Simulation summary

With DFT-PBE, we obtain for TaCoMo in P3m1 a volume of 15.2 Å³ per atom.